Relaxed structures from a DFT study of interstitial O near the interface of monoclinic HfO2(001) on amorphous SiO2

They can include metastable forms and reference structures, such as a clean host or a free molecule. Learned potentials proposed many of the starting structures, and made any amorphous part.

A periodic cell (Hf50O179Si39, charge -2), relaxed in r2SCAN:
268
Lattice="11.4649 0 0 0.1224 11.5557 0 0 0 26.6217" pbc="T T T"
O 0.557 4.057 0.026
O 10.503 1.817 0.074
O 2.903 8.622 0.106
O 7.941 8.803 0.119
O 3.455 11.289 0.098
O 1.212 6.728 0.205
O 6.12 4.13 0.29
O 2.793 2.258 0.507
O 0.606 9.276 0.51
O 7.437 0.255 0.628
O 9.654 5.222 0.554
Hf 5.681 11.371 0.638
O 5.463 6.977 0.779
Hf 3.536 6.757 0.915
Hf 10.021 8.985 0.944
Hf 0.773 2.203 1.179
Hf 7.737 4.468 1.218
Hf 9.145 0.747 1.357
Hf 4.699 3.155 1.352
Hf 0.153 5.571 1.549
Hf 2.401 10.061 1.536
O 3.593 4.87 1.742
Hf 6.831 7.973 1.669
O 1.189 0.285 1.778
O 8.298 2.668 1.788
O 5.846 9.707 1.882
O 10.656 7.329 2.018
O 5.464 1.433 2.355
O 10.142 10.668 2.423
O 0.916 3.753 2.52
O 7.757 6.142 2.456
O 3.292 8.331 2.582
O 10.813 1.732 2.722
O 8.626 8.648 2.721
O 6.296 4.01 2.814
O 1.675 6.254 2.829
O 3.847 10.943 2.789
O 3.542 2.833 3.226
O 10.348 5.102 3.238
O 8.148 0.538 3.272
O 1.249 9.714 3.282
O 5.907 7.568 3.509
Hf 7.151 2.271 3.649
Hf 0.337 11.54 3.636
Hf 2.624 4.599 3.675
Hf 9.509 6.949 3.694
Hf 4.839 9.333 3.735
Hf 3.98 1.034 4.01
Hf 10.866 3.338 4.124
Hf 1.78 7.914 4.121
Hf 8.681 10.286 4.078
Hf 6.326 5.671 4.156
O 1.941 0.777 4.404
O 6.662 10.024 4.447
O 8.857 3.027 4.492
O 4.324 5.38 4.468
O 11.233 7.542 4.572
O 5.872 1.298 5.024
O 1.311 3.618 5.088
O 8.226 5.909 5.114
O 10.556 10.529 5.053
O 3.656 8.229 5.165
O 11.15 1.451 5.328
O 4.379 10.706 5.348
O 6.603 3.767 5.381
O 2.067 6.06 5.419
O 8.952 8.368 5.374
O 3.602 2.029 5.902
O 1.372 8.952 5.928
O 8.288 11.286 5.923
O 10.504 4.361 5.957
O 5.965 6.569 6.058
Hf 1.596 1.724 6.266
Hf 8.485 4.041 6.329
Hf 10.855 8.607 6.333
Hf 6.289 10.948 6.279
Hf 3.934 6.343 6.367
Hf 9.912 0.402 6.696
Hf 5.326 2.733 6.699
Hf 3.116 9.638 6.735
Hf 0.776 5.048 6.772
Hf 7.708 7.329 6.776
O 2.14 11.431 7.03
O 8.975 2.223 7.124
O 4.37 4.517 7.132
O 6.718 9.107 7.092
O 11.319 6.84 7.232
O 6.22 1.038 7.65
O 10.889 10.266 7.644
O 1.66 3.344 7.702
O 8.586 5.64 7.768
O 4.015 7.942 7.77
O 0.106 1.283 7.942
O 4.79 10.51 7.929
O 7.026 3.618 7.993
O 2.454 5.909 8.041
O 9.358 8.184 8.031
O 8.836 0.074 8.518
O 4.291 2.423 8.537
O 2.02 9.291 8.51
O 11.161 4.698 8.624
O 6.68 7.025 8.69
Hf 7.922 1.866 8.897
Hf 5.679 8.799 8.936
Hf 1.096 11.106 8.867
Hf 3.332 4.2 8.966
Hf 10.239 6.507 9.063
Hf 4.714 0.589 9.275
Hf 9.395 9.823 9.349
Hf 0.169 2.885 9.363
Hf 7.114 5.194 9.431
Hf 2.509 7.546 9.449
O 2.714 0.251 9.655
O 7.403 9.533 9.715
O 9.644 2.434 9.869
O 5.106 4.887 9.858
O 0.54 7.097 9.911
O 6.6 0.831 10.247
O 11.272 10.121 10.197
O 2.032 3.166 10.292
O 8.975 5.373 10.408
O 4.443 7.724 10.398
O 0.465 0.984 10.535
O 7.342 3.286 10.534
O 5.146 10.221 10.505
O 2.842 5.591 10.632
O 9.699 7.913 10.722
O 4.327 1.61 11.063
O 2.124 8.835 11.105
O 8.977 10.955 11.129
O 11.264 3.857 11.26
Hf 2.319 1.204 11.519
O 6.725 6.106 11.537
Hf 9.226 3.623 11.599
Hf 4.718 5.912 11.634
Hf 7.07 10.457 11.594
Hf 0.126 8.245 11.702
Hf 6.138 2.187 11.791
Hf 10.759 11.532 11.83
Hf 3.867 9.458 11.901
Hf 1.564 4.587 12.03
O 3.04 11.137 12.335
Hf 8.427 7.026 12.39
O 7.536 8.753 12.361
O 5.012 3.847 12.483
O 1.475 6.868 12.554
O 10.999 9.825 12.692
O 9.646 1.655 12.8
O 2.547 2.885 12.833
O 7.222 0.667 12.871
O 7.614 3.072 13.045
O 4.008 7.719 13.022
O 0.723 0.655 13.118
O 9.377 4.922 13.114
O 5.479 10.507 13.071
O 10.504 7.062 13.16
O 3.295 5.399 13.271
Si 4.001 3.091 13.542
O 4.779 1.587 13.596
Si 2.711 6.887 13.598
Si 8.254 1.706 13.655
O 0.496 4.775 13.657
Si 10.613 5.586 13.957
Si 5.039 0.037 14.237
O 1.587 9.813 14.249
O 8.116 6.948 14.366
Si 0.852 11.297 14.45
O 3.872 3.523 15.043
O 3.931 10.988 15.041
O 10.79 11.075 14.995
O 2.249 7.404 15.064
O 8.193 1.685 15.274
O 6.134 0.262 15.384
Si 1.584 8.813 15.547
O 8.958 9.17 15.517
O 10.467 5.436 15.559
O 1.555 0.412 15.685
Si 8.268 7.705 15.774
O 11.5 8.726 15.982
Si 10.326 9.87 16.003
Si 6.869 1.413 16.242
Si 2.932 11.121 16.299
O 5.989 2.782 16.386
O 6.804 7.853 16.416
Si 4.581 3.609 16.487
O 2.456 9.601 16.671
O 4.731 5.194 16.753
O 9.104 6.968 16.976
Si 10.33 5.92 17.109
O 10.156 10.52 17.443
O 3.501 0.344 17.507
O 3.52 2.983 17.502
O 0.23 6.637 17.589
O 7.156 0.833 17.711
O 4.617 7.741 17.657
Si 6.129 8.342 17.791
O 6.375 9.925 17.836
Si 4.227 6.186 17.946
O 10.071 4.756 18.239
O 2.659 6.072 18.204
Si 3.088 1.681 18.365
O 1.506 1.651 18.583
Si 7.015 11.121 18.736
Si 1.236 6.48 18.855
Si 10.066 10.67 19.06
O 5.068 5.668 19.224
O 6.707 7.721 19.188
O 8.461 10.775 19.377
O 10.75 0.429 19.496
O 4.026 1.75 19.649
Si 10.787 4.395 19.701
O 1.345 7.816 19.707
O 10.707 9.364 19.74
O 0.686 5.264 19.764
Si 0.499 1.453 19.88
O 11.134 2.862 19.924
O 5.896 11.358 19.859
Si 6.208 6.448 20.055
O 7.456 5.48 20.33
O 1.636 10.331 20.413
Si 0.659 9.053 20.53
Si 4.779 0.78 20.707
O 9.843 4.825 20.956
O 1.406 1.134 21.142
O 5.893 1.712 21.445
O 5.515 6.816 21.482
O 3.687 0.08 21.628
Si 8.377 4.991 21.569
Si 2.17 11.145 21.824
O 5.247 4.187 21.935
O 7.767 3.58 22.145
O 0.288 8.69 22.052
Si 6.261 2.981 22.328
Si 5.05 5.681 22.537
O 8.329 6.137 22.743
O 2.551 9.69 22.684
O 0.963 11.247 23.046
O 3.556 5.792 23.072
Si 0.983 9.54 23.336
O 6.039 2.461 23.864
O 6 5.768 23.85
Si 7.392 6.532 24.018
O 10.909 9.7 24.217
O 1.69 4.71 24.338
O 7.112 8.09 24.289
O 10.016 0.675 24.385
O 11.294 2.915 24.383
Si 3.216 5.156 24.523
O 8.319 10.331 24.511
O 3.521 1.381 24.576
O 1.396 8.392 24.564
O 10.659 5.405 24.755
Si 9.862 10.684 24.817
Si 4.791 2.393 24.862
O 4.1 3.842 24.914
Si 0.334 4.305 25.032
Si 11.104 1.532 25.147
Si 7.295 9.361 25.286
O 8.108 5.937 25.365
O 1.124 1.034 25.725
O 3.492 6.178 25.693
O 5.962 10.154 25.71
Si 9.666 6.125 25.793
Si 2.76 1.046 25.962
O 10.114 7.623 26.061
Si 1.408 8.213 26.121
O 5.217 1.796 26.339
O 9.925 10.763 26.487

A periodic cell (Hf50O179Si39), relaxed in r2SCAN:
268
Lattice="11.4649 0 0 0.1224 11.5557 0 0 0 26.6217" pbc="T T T"
O 0.534 4.076 0.046
O 10.469 1.835 0.098
O 2.847 8.644 0.062
O 7.926 8.871 0.12
O 3.435 11.336 0.098
O 1.172 6.722 0.227
O 6.151 4.175 0.294
O 2.783 2.315 0.519
O 9.632 5.281 0.518
O 0.566 9.311 0.535
O 7.424 0.255 0.638
O 5.444 7.037 0.732
Hf 5.643 11.422 0.724
Hf 3.535 6.785 0.933
Hf 9.975 9.017 0.994
Hf 0.764 2.227 1.219
Hf 7.754 4.49 1.247
Hf 9.103 0.782 1.405
Hf 4.717 3.204 1.361
Hf 2.394 10.097 1.541
Hf 0.12 5.574 1.589
Hf 6.812 7.99 1.674
O 1.182 0.313 1.777
O 8.297 2.684 1.812
O 3.613 4.911 1.752
O 5.859 9.732 1.907
O 10.62 7.347 2.011
O 5.46 1.463 2.344
O 10.12 10.689 2.412
O 0.903 3.769 2.542
O 7.74 6.169 2.459
O 3.278 8.358 2.552
O 10.803 1.746 2.738
O 8.605 8.666 2.73
O 6.288 4.025 2.821
O 1.661 6.267 2.831
O 3.862 10.974 2.76
O 3.538 2.857 3.223
O 10.311 5.108 3.232
O 8.126 0.555 3.292
O 1.247 9.739 3.277
O 5.872 7.574 3.488
Hf 0.204 0.001 3.657
Hf 7.136 2.299 3.688
Hf 2.615 4.618 3.698
Hf 9.486 6.967 3.716
Hf 4.829 9.35 3.745
Hf 3.963 1.06 4.022
Hf 1.765 7.93 4.128
Hf 8.66 10.3 4.104
Hf 10.854 3.349 4.156
Hf 6.31 5.688 4.172
O 1.932 0.787 4.405
O 8.849 3.035 4.505
O 4.316 5.384 4.481
O 6.648 10.019 4.465
O 11.222 7.553 4.568
O 5.856 1.31 5.025
O 1.306 3.633 5.1
O 8.214 5.923 5.117
O 10.543 10.547 5.051
O 3.642 8.243 5.154
O 11.145 1.464 5.338
O 4.363 10.722 5.344
O 6.595 3.776 5.385
O 2.059 6.075 5.422
O 8.944 8.381 5.379
O 3.589 2.045 5.902
O 1.358 8.966 5.924
O 8.273 11.293 5.934
O 10.494 4.378 5.963
O 5.953 6.589 6.054
Hf 1.587 1.732 6.286
Hf 8.474 4.05 6.349
Hf 10.847 8.613 6.347
Hf 6.271 10.952 6.298
Hf 3.923 6.35 6.382
Hf 9.901 0.409 6.713
Hf 5.314 2.743 6.714
Hf 3.104 9.645 6.743
Hf 0.772 5.056 6.789
Hf 7.697 7.339 6.792
O 2.135 11.439 7.039
O 8.965 2.228 7.128
O 4.366 4.527 7.143
O 6.713 9.117 7.104
O 11.317 6.85 7.238
O 10.88 10.269 7.648
O 6.208 1.042 7.654
O 1.652 3.345 7.712
O 8.575 5.645 7.772
O 4.003 7.949 7.767
O 0.098 1.283 7.949
O 4.778 10.513 7.933
O 7.013 3.621 7.993
O 2.446 5.909 8.05
O 9.35 8.185 8.038
O 8.828 0.075 8.527
O 4.275 2.421 8.54
O 2.007 9.29 8.512
O 11.154 4.7 8.626
O 6.664 7.025 8.688
Hf 7.909 1.866 8.903
Hf 5.666 8.8 8.946
Hf 1.088 11.106 8.878
Hf 3.322 4.2 8.982
Hf 10.233 6.508 9.073
Hf 4.704 0.589 9.285
Hf 0.164 2.886 9.373
Hf 7.099 5.196 9.437
Hf 9.383 9.823 9.361
Hf 2.498 7.547 9.458
O 2.708 0.24 9.669
O 7.394 9.527 9.728
O 9.637 2.437 9.859
O 5.095 4.875 9.87
O 0.533 7.088 9.927
O 11.266 10.115 10.206
O 6.591 0.827 10.251
O 2.027 3.163 10.305
O 8.964 5.375 10.405
O 4.434 7.721 10.394
O 0.461 0.981 10.547
O 7.33 3.282 10.531
O 5.137 10.221 10.518
O 2.833 5.589 10.651
O 9.693 7.907 10.734
O 4.318 1.613 11.071
O 2.117 8.826 11.117
O 8.976 10.936 11.147
O 11.258 3.86 11.261
Hf 2.317 1.196 11.531
O 6.716 6.099 11.526
Hf 9.218 3.618 11.584
Hf 4.712 5.901 11.644
Hf 7.063 10.445 11.607
Hf 0.123 8.23 11.719
Hf 6.13 2.185 11.795
Hf 10.764 11.514 11.837
Hf 3.862 9.45 11.907
Hf 1.558 4.575 12.042
Hf 8.419 7.013 12.374
O 7.526 8.741 12.372
O 3.042 11.133 12.358
O 5.011 3.836 12.519
O 1.473 6.865 12.592
O 11.024 9.815 12.718
O 9.653 1.645 12.779
O 2.539 2.873 12.849
O 7.218 0.659 12.869
O 7.617 3.064 13.034
O 4.023 7.687 13.004
O 0.717 0.65 13.143
O 9.358 4.92 13.092
O 5.462 10.483 13.1
O 10.491 7.052 13.173
O 3.293 5.369 13.297
O 4.775 1.569 13.612
Si 8.264 1.698 13.627
Si 3.99 3.075 13.565
Si 2.731 6.866 13.605
O 0.481 4.763 13.669
Si 10.59 5.565 13.944
Si 5.037 0.025 14.253
O 1.639 9.822 14.269
O 8.09 6.915 14.358
Si 0.87 11.289 14.466
O 10.821 11.026 15.04
O 3.835 3.444 15.091
O 2.333 7.397 15.085
O 3.958 11.015 15.137
O 8.23 1.687 15.248
O 6.175 0.236 15.368
O 10.397 5.367 15.544
Si 1.623 8.787 15.535
O 8.965 9.132 15.509
O 1.552 0.418 15.72
Si 8.245 7.677 15.752
O 11.527 8.606 15.894
Si 10.372 9.761 15.962
Si 6.917 1.391 16.2
Si 2.91 11.115 16.348
O 6.002 2.728 16.407
O 6.787 7.874 16.395
Si 4.594 3.548 16.503
O 2.42 9.593 16.709
O 4.76 5.134 16.752
O 9.068 6.939 16.973
Si 10.262 5.857 17.076
O 10.293 10.293 17.468
O 3.406 0.3 17.632
O 3.577 2.936 17.592
O 0.19 6.528 17.564
O 4.589 7.703 17.628
O 7.27 0.788 17.653
Si 6.087 8.34 17.756
O 6.28 9.936 17.826
Si 4.24 6.139 17.917
O 9.985 4.703 18.228
O 2.667 5.99 18.161
Si 3.104 1.664 18.463
Si 7.068 11.088 18.646
O 1.524 1.707 18.791
Si 1.222 6.295 18.781
Si 10.067 10.509 19.034
O 5.072 5.659 19.218
O 6.679 7.745 19.159
O 8.476 10.634 19.297
O 10.764 0.278 19.46
Si 10.7 4.352 19.675
O 0.702 5.041 19.659
O 1.268 7.602 19.716
O 4 1.698 19.793
O 6.056 11.458 19.835
Si 0.34 1.439 19.87
O 10.618 9.231 19.871
O 10.912 2.778 19.962
Si 6.184 6.485 20.043
O 7.447 5.547 20.369
Si 0.564 8.784 20.529
O 1.552 10.066 20.49
Si 5.143 0.999 20.682
O 9.866 4.933 20.944
O 6.263 2.026 21.203
O 1.088 0.994 21.268
O 5.451 6.896 21.441
O 3.573 11.032 21.437
Si 8.42 5.171 21.605
Si 1.933 11.14 21.637
O 4.385 0.427 22.045
O 5.278 4.279 21.976
O 0.359 8.371 22.087
O 7.85 3.82 22.337
Si 6.372 3.145 22.35
Si 5.05 5.781 22.546
O 8.385 6.395 22.691
O 3.555 5.868 23.096
O 1.424 10.568 23.076
Si 0.536 9.234 23.445
O 6.012 2.404 23.761
O 6.044 5.931 23.812
Si 7.43 6.71 23.983
O 10.558 9.681 23.992
O 10.174 0.653 24.317
O 1.719 4.65 24.341
O 7.123 8.258 24.267
O 11.226 2.975 24.412
Si 3.228 5.164 24.529
O 3.486 1.442 24.578
O 1.217 8.352 24.611
O 8.174 10.557 24.57
Si 4.803 2.406 24.828
O 10.722 5.502 24.757
Si 9.734 10.774 24.831
O 4.187 3.892 24.852
Si 0.338 4.348 25.056
Si 11.088 1.602 25.207
O 8.15 6.07 25.292
Si 7.224 9.48 25.334
O 1.12 1.084 25.701
O 3.441 6.186 25.706
Si 9.689 6.21 25.777
O 5.865 10.198 25.768
Si 2.759 1.111 25.985
O 10.146 7.713 26.04
Si 1.335 8.205 26.209
O 5.216 1.839 26.317
O 9.949 10.774 26.444

A periodic cell (Hf50O179Si39), relaxed in r2SCAN:
268
Lattice="11.4649 0 0 0.1224 11.5557 0 0 0 26.6217" pbc="T T T"
O 0.548 4.086 0.045
O 2.864 8.661 0.039
O 10.527 1.821 0.093
O 7.947 8.871 0.115
O 3.467 11.349 0.093
O 1.2 6.732 0.218
O 6.177 4.207 0.315
O 2.812 2.325 0.506
O 9.64 5.299 0.496
O 0.586 9.316 0.519
O 7.452 0.247 0.661
O 5.468 7.057 0.703
Hf 5.666 11.428 0.752
Hf 3.563 6.801 0.894
Hf 9.995 9.024 0.987
Hf 0.806 2.235 1.214
Hf 7.788 4.493 1.257
Hf 9.136 0.787 1.404
Hf 4.744 3.225 1.393
Hf 2.412 10.104 1.526
Hf 0.136 5.583 1.581
O 3.625 4.936 1.744
Hf 6.832 7.99 1.672
O 1.202 0.317 1.767
O 8.321 2.682 1.813
O 5.881 9.729 1.914
O 10.631 7.351 2.004
O 5.481 1.466 2.382
O 10.141 10.69 2.407
O 0.918 3.776 2.537
O 7.753 6.172 2.462
O 3.29 8.357 2.534
O 10.828 1.748 2.735
O 8.621 8.67 2.73
O 6.307 4.022 2.832
O 1.653 6.269 2.84
O 3.883 10.977 2.753
O 3.545 2.865 3.222
O 10.313 5.105 3.216
O 8.154 0.558 3.299
O 1.264 9.743 3.267
O 5.877 7.568 3.479
Hf 0.217 0.002 3.652
Hf 7.149 2.29 3.697
Hf 2.618 4.628 3.699
Hf 9.496 6.968 3.713
Hf 4.837 9.347 3.741
Hf 3.976 1.063 4.027
Hf 1.772 7.936 4.12
Hf 8.669 10.3 4.105
Hf 10.863 3.351 4.15
Hf 6.318 5.689 4.176
O 1.942 0.789 4.401
O 8.86 3.037 4.508
O 4.324 5.381 4.484
O 6.655 10.016 4.467
O 11.229 7.555 4.565
O 5.867 1.309 5.04
O 10.552 10.549 5.048
O 1.311 3.635 5.096
O 8.221 5.924 5.117
O 3.645 8.243 5.148
O 11.152 1.465 5.338
O 4.368 10.721 5.343
O 6.603 3.774 5.393
O 2.066 6.075 5.424
O 8.951 8.38 5.381
O 3.595 2.046 5.902
O 1.362 8.968 5.918
O 8.278 11.289 5.937
O 10.499 4.382 5.958
O 5.955 6.592 6.053
Hf 1.592 1.73 6.285
Hf 10.852 8.61 6.348
Hf 6.276 10.949 6.301
Hf 8.482 4.048 6.352
Hf 3.927 6.347 6.383
Hf 9.905 0.409 6.713
Hf 5.319 2.742 6.721
Hf 3.105 9.645 6.741
Hf 0.774 5.056 6.788
Hf 7.701 7.338 6.794
O 2.135 11.437 7.04
O 8.966 2.226 7.133
O 4.369 4.527 7.149
O 6.714 9.114 7.11
O 11.317 6.849 7.241
O 10.878 10.266 7.647
O 6.207 1.037 7.662
O 1.649 3.342 7.708
O 8.571 5.644 7.771
O 4 7.947 7.766
O 4.776 10.509 7.935
O 0.097 1.278 7.952
O 7.012 3.615 8
O 9.348 8.182 8.043
O 2.443 5.905 8.054
O 8.823 0.069 8.527
O 4.271 2.416 8.542
O 2.001 9.285 8.51
O 11.148 4.694 8.623
O 6.657 7.019 8.689
Hf 7.901 1.858 8.907
Hf 5.66 8.794 8.949
Hf 1.08 11.098 8.88
Hf 3.316 4.195 8.984
Hf 10.224 6.5 9.076
Hf 4.697 0.584 9.289
Hf 0.155 2.881 9.371
Hf 7.088 5.191 9.441
Hf 9.373 9.82 9.364
Hf 2.486 7.543 9.461
O 2.7 0.233 9.67
O 7.385 9.521 9.735
O 9.63 2.421 9.865
O 5.083 4.866 9.879
O 0.523 7.081 9.933
O 11.253 10.109 10.21
O 6.582 0.822 10.26
O 2.015 3.158 10.301
O 8.952 5.363 10.4
O 4.42 7.716 10.399
O 7.321 3.272 10.539
O 5.127 10.214 10.523
O 0.45 0.972 10.551
O 2.822 5.584 10.657
O 9.682 7.897 10.739
O 4.305 1.606 11.075
O 2.101 8.821 11.119
O 8.961 10.932 11.152
O 11.245 3.849 11.26
Hf 2.304 1.185 11.531
O 6.7 6.091 11.523
Hf 9.203 3.597 11.585
Hf 7.05 10.437 11.616
Hf 4.694 5.896 11.653
Hf 0.105 8.227 11.724
Hf 6.116 2.179 11.804
Hf 10.748 11.512 11.842
Hf 3.847 9.442 11.909
Hf 1.542 4.571 12.04
Hf 8.399 6.999 12.37
O 7.509 8.731 12.377
O 3.016 11.121 12.361
O 4.99 3.833 12.53
O 1.452 6.863 12.595
O 11.005 9.814 12.725
O 9.628 1.635 12.802
O 2.519 2.865 12.839
O 7.197 0.65 12.885
O 3.998 7.686 13.015
O 7.597 3.055 13.05
O 9.341 4.916 13.069
O 5.44 10.476 13.108
O 0.688 0.645 13.158
O 10.47 7.049 13.189
O 3.27 5.368 13.308
O 4.762 1.567 13.61
Si 3.964 3.065 13.564
Si 2.704 6.866 13.617
Si 8.238 1.689 13.652
O 0.464 4.758 13.666
Si 10.567 5.55 13.934
Si 5.015 0.023 14.256
O 8.044 6.866 14.347
O 1.593 9.822 14.295
Si 0.826 11.289 14.485
O 3.769 3.406 15.092
O 2.292 7.404 15.094
O 3.917 11.042 15.129
O 10.78 11.031 15.071
O 8.185 1.675 15.278
O 6.14 0.224 15.386
O 8.966 9.085 15.413
O 10.338 5.308 15.522
Si 1.598 8.797 15.566
O 1.506 0.419 15.737
Si 8.238 7.652 15.722
O 11.513 8.648 15.988
Si 10.312 9.758 15.973
Si 6.861 1.389 16.225
Si 2.881 11.132 16.349
O 5.953 2.737 16.39
O 6.796 7.88 16.394
Si 4.548 3.557 16.488
O 4.709 5.151 16.683
O 2.427 9.602 16.72
O 9.082 6.938 16.945
Si 10.25 5.825 17.046
O 0.22 6.443 17.477
O 10.052 10.266 17.468
O 3.362 0.342 17.628
O 3.543 2.984 17.612
O 4.603 7.699 17.633
O 7.145 0.812 17.706
Si 6.101 8.331 17.76
O 6.257 9.927 17.843
Si 4.255 6.133 17.893
O 9.96 4.703 18.224
O 2.692 6.017 18.196
Si 3.014 1.711 18.442
O 1.423 1.744 18.713
Si 1.209 6.266 18.737
Si 6.943 11.113 18.705
Si 9.932 10.533 19.042
O 5.144 5.597 19.135
O 6.702 7.718 19.152
O 10.676 0.298 19.371
O 8.356 10.711 19.392
O 0.728 4.982 19.594
Si 10.701 4.354 19.657
O 1.129 7.577 19.658
Si 0.262 1.435 19.815
O 3.852 1.704 19.818
O 5.835 11.409 19.839
O 10.528 9.273 19.879
O 10.847 2.779 19.974
Si 6.223 6.425 20.001
O 7.496 5.51 20.351
O 1.532 10.022 20.398
Si 0.488 8.785 20.483
Si 4.59 0.586 20.714
O 9.937 5.02 20.929
O 1.029 0.935 21.175
O 5.45 6.789 21.388
O 3.559 11.261 21.428
O 6.619 1.818 21.532
Si 1.949 11.108 21.525
Si 8.491 5.226 21.595
O 5.36 1.205 22.027
O 5.417 4.162 22
O 0.332 8.371 22.05
O 8.008 3.869 22.377
Si 6.567 3.14 22.519
Si 5.107 5.677 22.514
O 8.402 6.476 22.646
O 3.607 5.741 23.049
O 1.499 10.522 22.981
Si 0.569 9.233 23.401
O 6.087 5.918 23.776
O 6.244 2.586 24.014
Si 7.447 6.743 23.952
O 10.611 9.713 23.972
O 10.203 0.665 24.313
O 7.101 8.277 24.264
O 11.24 2.99 24.409
O 1.751 4.64 24.352
Si 3.263 5.151 24.527
O 3.634 1.447 24.588
O 1.24 8.356 24.581
O 8.21 10.549 24.562
O 10.758 5.521 24.747
Si 9.768 10.782 24.821
Si 4.913 2.452 24.914
O 4.212 3.9 24.935
Si 0.361 4.357 25.055
Si 11.134 1.607 25.193
O 8.186 6.098 25.244
Si 7.243 9.494 25.335
O 1.185 1.1 25.64
O 3.465 6.237 25.649
Si 9.713 6.229 25.755
O 5.895 10.228 25.777
Si 2.819 1.126 25.961
O 10.177 7.729 26.025
Si 1.353 8.213 26.184
O 5.265 1.856 26.404
O 9.973 10.778 26.436
